formula; space group; method; electron density of states mass [m_e]; effective density of conduction states at 300 K [per cm³]; distance to the next conduction band [eV]; hole mass [m_e]; hole density of states mass [m_e]; effective density of valence states at 300 K [per cm³]
RbLiGeF6; P312; r2SCAN meta-GGA; 0.67; 1.4e+19; 2.68; 36; 38; 5.8e+21
Rb2TlSb; P2_1/m; r2SCAN+rVV10; 1.1; 2.8e+19; 0.27; 1.2; 3.4; 1.5e+20
Ba3WO5Cl2; Cmcm; r2SCAN meta-GGA; 4.2; 2.1e+20; 0.06; 2.6; 4.1; 2.1e+20
Cs4Rb3KH8; R-3m; r2SCAN+rVV10; 0.55; 1e+19; 0.06; 0.98; 0.97; 2.4e+19